- RbAg2I3 (Cmcm, No. 63): DFT-PBEsol bulk modulus 13 GPa
- InAlPSb(11-20) surface (R3m, No. 160), 4.3 Å slab: PET-OMat-S (machine-learned potential) surface energy 0.3 J/m2
- CdZn3O4 (P3m1), neutral Cd vacancy (site 2 of 2), 48-atom cell: DFT (r2SCAN) mean outward shift of the defect site's first shell of neighbours 0.029 Å, largest shift of a host atom 0.194 Å
- Al2NP(11-20) surface (P3m1, No. 156), 6.9 Å slab: PBEsol+D3 ionization energy 5.3 eV
- MgCdInGa3O8 (R3m, No. 160): PBE+D3 (remark: doubtful) hole mass (harmonic mean over directions) 1.253 m_e
- Sn2S3Se (Cm, No. 8): HSE06@PBE calculated smallest direct gap 1.881 eV
- LaNiSi(110) surface (I4_1md, No. 109), 4.4 Å slab: PET-OMAD-S (machine-learned potential) surface energy 1.0 J/m2
- SrFe2As2 (I4/mmm, No. 139): DFT-PBE (remark: doubtful) energy of formation -0.5 eV/atom
- AlN, neutral vacancy on the Al sublattice (VAl) in a sheet, calculated in a cell of 32 atoms: HSE03 ionization energy 5.9 eV
- Mg2SSe(110) surface (P4/mmm, No. 123), 8.0 Å slab: DFT (r2SCAN) surface energy 0.4 J/m2
- MgZnO2 (R-3m, No. 166), neutral Mg antisite on the Zn site (MgZn), vs. pure elements, 64 atoms/cell: DFT (r2SCAN) defect formation energy -2.9 eV
- InGaNAs (P3m1): PBE+D3 density of states within about 0.2 eV of the Fermi level 0.293 states/eV per atom
- Ga2AlAs3 (P3m1), Fe substituting for Ga (site 3 of 4), 1 in 12: DFT-PBE (remark: doubtful: the moment doesn't fit the electron count, so bands are partly filled on this k-mesh) net spin moment of the cell 4 μB, largest spin moment on one atom 2.986 μB
- TiVGe2Si2(110) surface (F222, No. 22), 4.1 Å slab: DFT (LDA) density of states within about 0.2 eV of the Fermi level 0.523 states/eV per atom
- Sn2SiGe3 (P3m1, No. 156), Sb at the Ge position (SbGe) (next to 1 Si and 3 Sn), 1/12 substitution: PET-MAD-S 1.6 (machine-learned potential) substitution energy 0.4 eV
- Sn2CGe(10-10) surface (P6_3mc, No. 186), 10.1 Å slab: DFT-PBEsol density of states within about 0.2 eV of the Fermi level 0.505 states/eV per atom